Computed values

formula  space group  functional  remark  K_0 [GPa]  experiment
Ge₆Mn₃Ta₃Y  P6mm  PET-OMat-S (machine-learned potential)  -  125  -
CGeSn₂  P3m1  DFT-PBEsol  -  74  -
In₂LiRh  Fm3̄m  PET-OMAD-S (machine-learned potential)  -  98  -
CdAg  Pm-3m  vdW-DF-C09  -  103  -
HfOs  Pm-3m  DFT-PBEsol  -  246  -
rock-salt gallium arsenide  -  GFN1-xTB (tight binding)  -  68  GaAs (zincblende, F-43m): bulk modulus = 75.5 GPa (300 K)
CoGeNi₃Si  P3m1  PET-OMat-S (machine-learned potential)  -  196  -
C₂PbSn  P4̄m2  DFT-PBEsol  -  117  -
Ge₃Sn  P4̄m2  GFN1-xTB (tight binding)  -  69  -
InLaN₃Sc  Imm2  DFT-PBEsol  -  104  -
Ag₂HgSiTe₄  I4̄2m  DFT-PBEsol  -  48  -
CrNO4  Cmcm  SevenNet-0 (machine-learned potential)  doubtful: it relaxed to a cell whose proportions differ from the given one's by over 8%  49  -
L12 LuAl3  Pm-3m  rev-vdW-DF2  -  81  -
Mo₃Se₈Ti  P6̄m2  rVV10  -  48  -
CoFeMn  I4mm  MEAM (force field)  -  176  -
Hf₂O₈VZr  Cmmm  PET-OMat-S (machine-learned potential)  -  205  -
BiLiS₂  R3̄m  PET-OMat-S (machine-learned potential)  -  43  -
GeO₈Si₂Sn  C2  MACE-MPA-0 (machine-learned potential)  -  18  -
Ba2CoWO6  Fm-3m  MACE-MPA-0 (machine-learned potential)  -  116  -
Si₈TaV₂Zr  C222  PET-OMat-S (machine-learned potential)  -  160  -
MoSi₆TiZr  P2  MACE-MPA-0 (machine-learned potential)  -  189  -
InO₃Sc  R3  MACE-MPA-0 (machine-learned potential)  -  129  -
Cs₂GeI₆Pb  P4/mmm  PET-OMat-S (machine-learned potential)  -  17  -
Al₂C₄Ta₃Ti₃  P3̄m1  DFT-PBEsol  -  198  -
Cd₄Se₅Zn  Imm2  PET-MAD-S 1.6 (machine-learned potential)  -  50  -
antiperovskite BiCa₃N  -  DFT-PBEsol  -  59  -
Al₃Ga₂N₆Y  Cm  MACE-MPA-0 (machine-learned potential)  -  157  -
cadmium selenide  Fm3̄m  DFT-PBE  -  61  bulk modulus = 74 GPa (6-coordinate, high-pressure phase)
GeO₈Si₃  C2  DFT-PBE  -  17  -
BaCaO2  P-6m2  rigid-ion Morse (force field)  -  77  -
Pd₂Si₂Y  I4/mmm  DFT-PBE  -  132  -
BrCl₃Cs₄  Pmmm  MACE-MPA-0 (machine-learned potential)  -  15  -